Q: What does r²SCAN with HSE06 band edges give for a Fe_Ga center in Ga2GeSe (space group I-42d) (remark: further charges may be stable)?
A: The unpaired electrons (charge 0) is 5 and the unpaired electrons (charge -1) is 4.

Q: What does r²SCAN with HSE06 band edges give for a N_O center in zircon-type ScAsO4 (remark: further charges may be stable)?
A: The unpaired electrons (charge +3) is 0.00, the unpaired electrons (charge +2) is 1, the unpaired electrons (charge +1) is 0.00, the unpaired electrons (charge 0) is 1 and the unpaired electrons (charge -1) is 0.00.

Task: estimate the r²SCAN with HSE06 band edges result for O vacancy in NaErO2 (space group C2/c) (site 8f at 0.21 0.44 0.21).
Answer: unpaired electrons (charge +2) 0.00, unpaired electrons (charge +1) 1 and unpaired electrons (charge 0) 0.00

Task: estimate the r²SCAN+rVV10 with HSE06 band edges result for a V_Te center in AgCuAl2Te4 (space group I-4).
Answer: unpaired electrons (charge +2) 0.00, unpaired electrons (charge 0) 0.00, unpaired electrons (charge -1) 1 and unpaired electrons (charge -2) 0.00

Q: What does r²SCAN with HSE06 band edges give for a P_In center in ordered In0.25Al0.75P (space group P-43m)?
A: The unpaired electrons (charge +2) is 0.00, the unpaired electrons (charge +1) is 1, the unpaired electrons (charge 0) is 0.00 and the unpaired electrons (charge -1) is 1.

Task: estimate the r²SCAN+rVV10 with HSE06 band edges result for a Li_Sr center in SrSbS2F (space group P-1) (Wyckoff position 2i (0.23, 0.48, 0.11)) (remark: further charges may be stable).
Answer: unpaired electrons (charge 0) 1 and unpaired electrons (charge -1) 0.00

Task: estimate the r²SCAN+rVV10 with HSE06 band edges result for a Mn_Sb center in YSbS3 (space group P2_1/m) (remark: further charges may be stable).
Answer: unpaired electrons (charge -1) 5

Task: estimate the r²SCAN with HSE06 band edges result for a Fe_Hf center in ordered Hf0.5Zr0.5O2 (space group Cmmm).
Answer: unpaired electrons (charge +1) 3, unpaired electrons (charge 0) 4, unpaired electrons (charge -1) 5, unpaired electrons (charge -2) 4 and unpaired electrons (charge -3) 3

Q: What does r²SCAN with HSE06 band edges give for Ni on Zr's site in K2ZrGe2O7 (space group C2/c)?
A: The unpaired electrons (charge -4) is 2.

Q: What does r²SCAN with HSE06 band edges give for a N_S center in AcSF (space group P4/nmm) (remark: further charges may be stable)?
A: The unpaired electrons (charge +3) is 0.00, the unpaired electrons (charge +2) is 1, the unpaired electrons (charge 0) is 1 and the unpaired electrons (charge -1) is 0.00.

Q: What does r²SCAN with HSE06 band edges give for a Ga_Ge center in α-PbO2-type GeO2 (space group Pbcn) (remark: further charges may be stable)?
A: The unpaired electrons (charge 0) is 1 and the unpaired electrons (charge -1) is 0.00.

Q: What does r²SCAN with HSE06 band edges give for interstitial Cd in HgCdO2 (space group R-3m) (remark: further charges may be stable)?
A: The unpaired electrons (charge +2) is 0.00 and the unpaired electrons (charge +1) is 1.